Computed values

According to harmonic transition-state theory on rev-vdW-DF2, the surface reaction MoO(HCl)(NH)Cl2(ads) → MoO(NH)Cl2(ads) + HCl(ads) on Mo/N-terminated β-Mo2N(001) (remark: this method missed its lab check on barriers; only an estimate, as no saddle converged) has a log10(kf/s⁻¹) at 200 °C of 10.5, a log10(kf/s⁻¹) at 300 °C of 10.9 and a log10(kf/s⁻¹) at 400 °C of 11.2.
According to harmonic transition-state theory on RPBE//rev-vdW-DF2, the reaction Al(CH3CH(CH2)CH3)2(N(CH3)2)* → Al(CH3CH(CH2)CH3)(N(CH3)2)* + CH3CH(CH2)CH3* on Al-terminated γ-TiAl(110) has a log10(kf/s⁻¹) at 200 °C of 11.3, a log10(kf/s⁻¹) at 300 °C of 11.5, a log10(kf/s⁻¹) at 400 °C of 11.7, a log10 of the reverse reaction rate per site in s⁻¹ at unit coverages and 300 °C of 5.1 and a log₁₀ of the surface reaction probability per collision from the gas phase at 300 °C of -6.8.